[LAK on r2SCAN geometries] amorphous 2:3:1 indium-gallium-zinc oxide, O atom (bonded to 1 In and 2 Ga; 3.67 Å from the defect) at an O vacancy holding one H (charge +1; as H on metal; the missing O was bonded to 1 In and 2 Ga; nearest metals Ga at 1.8 Å, In at 2.2 Å, Ga at 2.5 Å, Ga at 3.4 Å and Ga at 3.8 Å) (remark: such values missed their lab check; a learned potential made the glass): C_Q(¹⁷O) = 3.85 MHz
[LAK on r2SCAN geometries] a-InZnO (In:Zn = 1:2), O atom (bonded to 4 Zn; 3.55 Å from the defect) at interstitial H (charge -1; as a hydroxyl; nearest metals Zn at 2.5 Å, Zn at 2.7 Å, In at 2.8 Å, Zn at 2.8 Å and In at 3.1 Å) (remark: such values missed their lab check; a learned potential made the glass; it may ionize in a larger cell; metals trap two of the electrons, and in HSE06 such forms are almost never as stable as charge +1; includes a lasting rearrangement of the glass): C_Q(¹⁷O) = -1.52 MHz
[LAK on r2SCAN geometries] a-InGaO (In:Ga = 1:5), O atom (bonded to 1 In and 3 Ga at 1.89 to 2.20 Å), pristine, quenched model 4 (remark: such values missed their lab check; a learned potential made the glass): C_Q(¹⁷O) = 3.50 MHz
[LAK on r2SCAN geometries] amorphous 4:1:1 indium-gallium-zinc oxide, O atom (bonded to 3 In; 3.16 Å from the defect) at an O vacancy (charge +2; the missing O was bonded to 4 In; nearest metals In at 2.2 Å, In at 2.4 Å, In at 2.5 Å, In at 2.7 Å and In at 3.6 Å) (remark: such values missed their lab check; a learned potential made the glass): C_Q(¹⁷O) = 5.33 MHz
[LAK on r2SCAN geometries] amorphous 5:1:3 indium-gallium-zinc oxide, O atom (bonded to 3 In and 1 Zn; 3.85 Å from the defect) at interstitial H (charge +1; as a hydroxyl; nearest metals Zn at 2.4 Å, Zn at 2.5 Å, Zn at 2.5 Å, In at 2.6 Å and In at 2.7 Å) (remark: such values missed their lab check; a learned potential made the glass; the structure isn't a minimum in HSE06; includes a lasting rearrangement of the glass): C_Q(¹⁷O) = -2.55 MHz
[LAK on r2SCAN geometries] amorphous 1:4:1 indium-gallium-zinc oxide, O atom (neighbours Ga at 1.88 Å (which has 4 O), Ga at 1.90 Å (4 O), Ga at 1.95 Å (2 O); 3.16 Å from the defect) at an O vacancy holding one H (charge -1; as H on metal; the missing O was bonded to 3 Ga; nearest metals Ga at 1.5 Å, Ga at 2.1 Å, Ga at 2.4 Å, Ga at 3.7 Å and Ga at 3.8 Å) (remark: such values missed their lab check; a learned potential made the glass; metals trap two of the electrons, and in HSE06 such forms are almost never as stable as charge +1): C_Q(¹⁷O) = 5.63 MHz, quadrupole asymmetry parameter η = 0.73
[r2SCAN with semicore states] amorphous 3:2:1 indium-gallium-zinc oxide, O atom (bonded to 3 Ga at 1.88 to 2.05 Å), pristine, quenched model 3 (remark: such values missed their lab check; a learned potential made the glass): C_Q(¹⁷O) = 4.85 MHz
[HSE06 on r2SCAN geometries] a-GaZnO (Ga:Zn = 1:2), O atom (bonded to 1 Ga and 3 Zn; 2.87 Å from the defect) at interstitial H (charge +1; as a hydroxyl; nearest metals Zn at 2.5 Å, Zn at 2.5 Å, Zn at 2.5 Å, Zn at 2.8 Å and Zn at 2.8 Å) (remark: such values missed their lab check; a learned potential made the glass): C_Q(¹⁷O) = 2.59 MHz
[LAK on r2SCAN geometries] a-GaZnO (Ga:Zn = 1:5), O atom (bonded to 4 Zn at 1.90 to 2.10 Å), pristine, quenched model 4 (remark: such values missed their lab check; a learned potential made the glass): C_Q(¹⁷O) = 2.49 MHz
[r²SCAN] a-GaZnO (Ga:Zn = 1:1), O atom (bonded to 2 Ga and 1 Zn; 1.98 Å from the defect) at an O vacancy holding two H (charge +2; as one H on metal and a hydroxyl; the missing O was bonded to 1 Ga and 2 Zn; nearest metals Ga at 1.7 Å, Zn at 2.1 Å, Zn at 2.1 Å, Zn at 2.9 Å and Zn at 3.8 Å) (remark: such values missed their lab check; a learned potential made the glass): C_Q(¹⁷O) = -3.53 MHz, quadrupole asymmetry parameter η = 0.29
[r²SCAN] amorphous In-Ga-Zn oxide (In:Ga:Zn = 2:1:3), O atom (bonded to 1 In and 3 Zn; 3.65 Å from the defect) at interstitial H (charge -1; as a hydroxyl; nearest metals Zn at 2.1 Å, Zn at 2.3 Å, Zn at 2.4 Å, In at 2.5 Å and In at 2.7 Å) (remark: such values missed their lab check; a learned potential made the glass; the structure isn't a minimum in HSE06; metals trap two of the electrons, and in HSE06 such forms are almost never as stable as charge +1; includes a lasting rearrangement of the glass): C_Q(¹⁷O) = -1.98 MHz, quadrupole asymmetry parameter η = 0.39
[HSE06 on r2SCAN geometries] a-InGaO (In:Ga = 1:1), O atom (bonded to 3 In; 2.38 Å from the defect) at interstitial H (charge +1; as a hydroxyl; nearest metals In at 2.5 Å, Ga at 2.7 Å, In at 2.7 Å, In at 2.8 Å and Ga at 2.9 Å) (remark: such values missed their lab check; a learned potential made the glass): C_Q(¹⁷O) = 4.49 MHz
[LAK on r2SCAN geometries] a-GaZnO (Ga:Zn = 5:1), O atom (bonded to 3 Ga; 2.93 Å from the defect) at an O vacancy holding one H (charge +1; as H on metal; the missing O was bonded to 3 Ga; nearest metals Ga at 1.7 Å, Ga at 2.3 Å, Ga at 2.5 Å, Ga at 2.9 Å and Ga at 3.3 Å) (remark: such values missed their lab check; a learned potential made the glass): C_Q(¹⁷O) = 4.60 MHz
[HSE06 on r2SCAN geometries] amorphous In-Zn oxide (In:Zn = 1:3), O atom (bonded to 2 In and 2 Zn; 2.63 Å from the defect) at an O vacancy (charge 0; the missing O was bonded to 1 In and 3 Zn; nearest metals Zn at 1.5 Å, Zn at 1.5 Å, In at 2.1 Å, Zn at 2.5 Å and Zn at 3.0 Å) (remark: such values missed their lab check; a learned potential made the glass; it may ionize in a larger cell): C_Q(¹⁷O) = 3.93 MHz
[LAK on r2SCAN geometries] amorphous In-Ga oxide (In:Ga = 3:1), O atom (bonded to 3 In and 1 Ga at 1.88 to 2.28 Å), defect-free, quenched sample 6 (remark: such values missed their lab check; a learned potential made the glass): C_Q(¹⁷O) = -3.24 MHz
[LAK on r2SCAN geometries] amorphous In-Ga-Zn oxide (In:Ga:Zn = 2:1:2), O atom (bonded to 1 In, 1 Ga and 2 Zn; to 1 Ga and 2 Zn without the defect; 3.77 Å from the defect) at an O vacancy holding two H (charge +2; as one H on metal and a hydroxyl; the missing O was bonded to 1 In, 1 Ga and 1 Zn; nearest metals Ga at 1.7 Å, In at 2.3 Å, Zn at 2.4 Å, In at 3.3 Å and Zn at 3.4 Å) (remark: such values missed their lab check; a learned potential made the glass): C_Q(¹⁷O) = 1.41 MHz
[LAK on r2SCAN geometries] a-InGaO (In:Ga = 1:2), O atom (bonded to 1 In and 2 Ga at 1.87 to 2.12 Å), pristine, quenched model 3 (remark: such values missed their lab check; a learned potential made the glass): C_Q(¹⁷O) = 5.66 MHz
[r2SCAN with semicore states] a-InZnO (In:Zn = 5:1), O atom (bonded to 3 In at 2.09 to 2.13 Å) (the higher in coupling of 2 such), pristine, quenched model 6 (remark: such values missed their lab check; a learned potential made the glass): C_Q(¹⁷O) = 5.56 MHz
[LAK on r2SCAN geometries] amorphous 3:1:1 indium-gallium-zinc oxide, O atom (bonded to 4 In; 3.15 Å from the defect) at an O vacancy holding one H (charge -1; as H on metal; the missing O was bonded to 3 In and 1 Zn; nearest metals In at 2.0 Å, Zn at 2.2 Å, In at 2.3 Å, In at 2.3 Å and Ga at 3.0 Å) (remark: such values missed their lab check; a learned potential made the glass; it may ionize in a larger cell; metals trap two of the electrons, and in HSE06 such forms are almost never as stable as charge +1; includes a lasting rearrangement of the glass): C_Q(¹⁷O) = -1.49 MHz
[LAK on r2SCAN geometries] amorphous Ga-Zn oxide (Ga:Zn = 2:1), O atom (bonded to 1 Ga and 2 Zn at 1.80 to 1.97 Å), defect-free, quenched sample 3 (remark: such values missed their lab check; a learned potential made the glass): C_Q(¹⁷O) = 5.30 MHz
[r²SCAN] a-InGaZnO₄ (cooling rate 3 K/ps), O atom (of a hydroxyl; neighbours Zn at 2.00 Å (which has 3 O), In at 2.08 Å (6 O); H at 0.967 Å; 0.97 Å from the defect) at interstitial H (charge -1; as a hydroxyl; nearest metals Zn at 2.5 Å, In at 2.5 Å, Zn at 2.5 Å, In at 2.6 Å and Zn at 2.6 Å) (remark: such values missed their lab check; a learned potential made the glass; it may ionize in a larger cell; metals trap two of the electrons, and in HSE06 such forms are almost never as stable as charge +1; includes a lasting rearrangement of the glass; the sign means little, as η is near 1): C_Q(¹⁷O) = 6.54 MHz, quadrupole asymmetry parameter η = 0.95
[LAK on r2SCAN geometries] a-InZnO (In:Zn = 1:5), O atom (bonded to 1 In and 3 Zn at 1.97 to 2.13 Å) (the lower in coupling of 2 such), pristine, quenched model 6 (remark: such values missed their lab check; a learned potential made the glass): C_Q(¹⁷O) = 1.93 MHz
[LAK on r2SCAN geometries] amorphous 1:1:2 indium-gallium-zinc oxide, O atom (bonded to 1 Ga and 3 Zn; to 2 Ga and 1 Zn without the defect; 2.22 Å from the defect) at an O vacancy with one H 3.7 Å away (charge -1; as H on metal; the missing O was bonded to 2 Ga and 1 Zn; the metals nearest to the vacant site are Zn at 1.4 Å, In at 1.9 Å, Zn at 2.3 Å, Ga at 3.0 Å and Zn at 3.3 Å) (remark: such values missed their lab check; a learned potential made the glass; metals trap two of the electrons, and in HSE06 such forms are almost never as stable as charge +1): C_Q(¹⁷O) = 2.91 MHz
[LAK on r2SCAN geometries] amorphous In-Zn oxide (In:Zn = 2:1), O atom (neighbours Zn at 1.92 Å (which has 4 O), In at 2.05 Å (5 O), In at 2.07 Å (6 O); 3.07 Å from the defect) at interstitial H (charge -1; as H on metal; nearest metals In at 1.8 Å, In at 2.0 Å, Zn at 2.9 Å, Zn at 3.1 Å and In at 3.4 Å) (remark: such values missed their lab check; a learned potential made the glass; usually not the lowest form at this charge): C_Q(¹⁷O) = 4.48 MHz, quadrupole asymmetry parameter η = 0.59